| Compound | Symmetry | Case | Theory | Remark | Result | lab value |
|---|---|---|---|---|---|---|
| Sc3AlIn2N6 | Cm | - | optB86b-vdW | doubtful: it includes the strain energy of another functional's geometry | formation energy -1.19 eV/atom | - |
| VCoNiSi3 | R3m | - | MACE-MPA-0 (machine-learned potential) | - | C44 62.26 GPa | - |
| sphalerite-type cadmium telluride | - | v_Cd^{×}, calculated in a cell of 32 atoms | PBE+D4 | doubtful | net spin magnetisation per cell 0.130 μ_B; maximum site-projected spin moment 0.010 μ_B | - |
| AgCo3 | Pm-3m | - | GGA-PBE | - | density of electronic states g(E) within roughly 0.2 eV on either side of the Fermi level 1.162 states/eV per atom; average Fermi velocity 2.965 10⁵ m/s; spin polarization ratio near the Fermi energy -75.25 %; maximum site-projected spin moment 1.766 μ_B | - |
| TaBiBa2O6 | C2/m | (010) surface, 6.1 Å thick | SevenNet-0 (machine-learned potential) | - | surface energy 0.46 J/m2 | - |
| ilmenite-type lithium niobate | - | - | r²SCAN | - | bulk modulus B0 91 GPa | LiNbO3 (R3c): bulk modulus 115.4 GPa (single crystal, 298 K, constant E, Reuss value from measured single-crystal elastic constants) |
| Sb2SSeI2 | Pmc21 | atomically thin sheet, 2-layer-thick film | HSE06@PBE | - | electron affinity χ 4.37 eV | - |
| 3R-molybdenum disulfide | R3m | atomically thin sheet, 1-layer slab | non-SCC DFTB+LJ (tight binding) | - | calculated energy band gap 2.12 eV | - |
| fct iron platinum | - | (110) surface, 7.6 Å thick | PET-OMat-S (machine-learned potential) | - | surface energy 2.22 J/m2 | - |
| BiSbTe3 | R3m | atomically thin sheet, 3-layer-thick film | HSE | - | calculated energy band gap 0.56 eV | - |
| ZnCr2O4 | I41/amd | neutral Cr vacancy, 28-atom cell, from the pure elements | r²SCAN | doubtful | ΔEf 6.47 eV | - |
| awaruite (FeNi3) | - | (111) surface, 6.1 Å thick | MEAM (force field) | - | surface energy 1.92 J/m2 | - |
| umangite (Cu3Se2) | - | (100) surface, 6.4 Å thick | optB88-vdW | doubtful: it includes the strain energy of another functional's geometry | surface energy 1.09 J/m2 | - |
| NbHf2N3 | Immm | (001) surface, 19.0 Å thick | revPBE | - | density of electronic states g(E) within roughly 0.2 eV on either side of the Fermi level 0.394 states/eV per atom | - |
| Ni3Pt3Sb2 | P-4m2 | v_Pt^{×} (next to 6 Ni, 2 Pt and 4 Sb), 32 atoms per supercell, pure elements as reference | PET-MAD-S 1.6 (machine-learned potential) | - | ΔEf 0.50 eV | - |
| WTaGe2Si2 | C2/m | (100) surface, 16.4 Å thick | GGA-PBEsol | - | density of electronic states g(E) within roughly 0.2 eV on either side of the Fermi level 0.499 states/eV per atom | - |